Simulation summary

We ran DD-r2SCAN + one-dimensional multiphonon theory with HSE06 coupling on Pd substituting for Hf (Pd<sub>Hf</sub>) in monoclinic HfO<sub>2</sub> (net magnetization 1 μB (q = +1), 0 μB (q = 0)) (remark: the host also self-traps holes; such values missed their lab check badly, and real capture can be far faster) and found that its direct non-radiative multiphonon capture cross-section for holes at 300 K, defect initially in charge state 0 is 1.1e-14 cm². We ran r2SCAN + one-dimensional multiphonon theory with HSE06 coupling on Au substituting for Si (Au<sub>Si</sub>) in beta-Si<sub>3</sub>N<sub>4</sub> (space group P6<sub>3</sub>/m) (net magnetization 1 μB (q = 0), 0 μB (q = -1)) (remark: the spin is unsure; from an extrapolated curve; near or past the s-wave limit, so it only shows fast capture; depends on where the coupling is taken; such values missed their lab check badly, and real capture can be far faster) and found that its direct non-radiative multiphonon capture cross-section for holes at 300 K, defect initially in charge state -1 is 1.3e-13 cm².